{"compound": "WSi", "space_group": "P213", "method": "r2SCAN, for the best-conducting or the mean polarisation", "remark": "above a zero of ε1 at 1.75 eV that is too damped to count", "lowest plasmon energy ħω_p (highest-conductivity or averaged polarization) [eV]": 23.52}
{"compound": "Ca2Rh3Sb", "space_group": "R-3m", "method": "DFT-r2SCAN", "magnetic moment per atom [μB per atom]": 0.0}